{"formula": "Ge1 Li1 Sb1 Te3", "sg": "Imm2", "xc": "r²SCAN+rVV10", "magnetization M [μB per atom]": 0.0}
{"formula": "Ge1 S4 Sc2", "sg": "Pnma", "xc": "r2SCAN meta-GGA", "mean atomic volume [Å3/atom]": 21}
{"formula": "Mn2 O5 V1", "sg": "Pnma", "xc": "r²SCAN+rVV10", "enthalpy of formation [eV per atom]": -2.3}
{"formula": "Ge1 V5", "sg": "Cmmm", "xc": "r2SCAN meta-GGA", "elongation of the Wulff shape": 1.07, "flatness of the Wulff polyhedron": 1.06, "proportion of the equilibrium particle surface occupied by the dominant facet type [%]": 35, "⟨γ⟩_Wulff [J/m2]": 2.46, "formation energy of a 5-nanometer particle [eV per atom]": 0.044, "equilibrium morphology sphericity": 0.94}
{"formula": "Li8 Nb7 O24 Ta1", "sg": "R3", "xc": "r2SCAN meta-GGA", "mass per unit volume [g/cm³]": 4.99, "E_hull (compound itself excluded from the hull) [meV atom⁻¹]": 0, "crystal binding energy relative to isolated atoms [eV per atom]": 6.16}
{"formula": "thiospinel CuTi2S4", "sg": "Fd-3m", "xc": "r²SCAN+rVV10", "bulk modulus B0 [GPa]": 103}
{"formula": "trivanadium tetrasulfide (V3S4)", "sg": "P63/m", "case": "face: (0 0 1)", "xc": "DFT (PBEsol)", "area fraction of {001} facets in the Wulff shape [%]": 0.0}
{"formula": "B1 Mn1 O3", "sg": "C2/c", "xc": "HSE06 hybrid DFT", "mean atomic volume [Å3/atom]": 9}
{"formula": "B7 In1 O24 Sb8 Sr24", "sg": "P-6m2", "xc": "r²SCANh", "enthalpy of formation [eV per atom]": -2.5}
{"formula": "Ca1 Ga1 La1 O6 Ti1", "sg": "Pc", "xc": "r²SCAN+U", "modulus of elasticity in shear [GPa]": 96, "tensile modulus [GPa]": 247}
{"formula": "Al2 B1 Ni6", "sg": "Fm-3m", "xc": "r²SCAN+rVV10", "bulk modulus B0 [GPa]": 210}
{"formula": "Cd5Te4Se", "sg": "P3m1", "case": "(10-10) surface", "xc": "r2SCAN meta-GGA", "surface energy [J/m2]": 0.2}
{"formula": "Y2IrGa8", "sg": "P4/mmm", "case": "neutral Y vacancy", "xc": "r2SCAN meta-GGA", "net magnetic moment of the vacancy supercell relative to the pristine supercell [μ_B]": 0.00}
{"formula": "Cu1 O8 P2 V1", "sg": "P-1", "xc": "r²SCAN+U+rVV10", "enthalpy of formation [eV per atom]": -2.2}
{"formula": "zinc silicate-III", "xc": "G0W0 with the Bethe-Salpeter equation (from r²SCAN)", "calculated optical band gap (G0W0-BSE) [eV]": 5.29, "lowest direct excitonic transition energy from G₀W₀ and the Bethe–Salpeter equation [eV]": 5.29, "calculated exciton binding energy Eb accounted for in the optical band gap [eV]": 0.52, "measured": "Zn2SiO4 (willemite, R-3): band gap = 5.4 eV"}
{"formula": "Ga1 La1 Zn1", "sg": "P63/mmc", "case": "compare: structure", "xc": "RPBE against the same structure relaxed again", "E − E_ref (RPBE, ref: lower-energy structure in the trial report) [meV atom⁻¹]": 20}
{"formula": "Bi2 S2 Se1", "sg": "Pnma", "xc": "HSE06 hybrid DFT", "calculated E_gap [eV]": 1.5}
{"formula": "zinc-blende AlP", "sg": "F-43m", "case": "Ni on Al's site", "xc": "r²SCAN, against HSE06's band edges", "donor ionization energy ΔED from the conduction band edge [eV]": 2.16, "acceptor ionisation energy (EA − EV) [eV]": 1.17, "deepest defect transition level, from the nearer of the VBM and CBM [eV]": 1.12, "defect emission peak energy [eV]": 0.97, "classical capture barrier [eV]": 1.20}
{"formula": "HfTe4", "sg": "P4/mcc", "xc": "HSE06 with spin-orbit coupling", "calculated E_gap [eV]": 0.0}
{"formula": "La16 O16 Os1 S8 Se3", "sg": "Cm", "xc": "r2SCAN meta-GGA", "enthalpy of formation [eV per atom]": -3.0}
{"formula": "Mg1 O32 Sr7 Ti12", "sg": "Cm", "xc": "HSEsol", "enthalpy of formation [eV per atom]": -3.3}
{"formula": "In1 Sr2 Zn2(110) surface", "sg": "C2/c", "xc": "r2SCAN meta-GGA", "work function φ [eV]": 2.0}
{"formula": "GeSi3", "sg": "P-4m2", "xc": "r2SCAN meta-GGA", "calculated smallest valence-to-conduction band separation at the same k-point [eV]": 0.85}
{"formula": "Zr3CoAs2", "sg": "Pnma", "xc": "r2SCAN meta-GGA", "mass per unit volume [g/cm³]": 7.43, "E_hull (compound itself excluded from the hull) [meV atom⁻¹]": 38, "crystal binding energy relative to isolated atoms [eV per atom]": 5.56, "D(EF) [per eV per atom]": 0.53}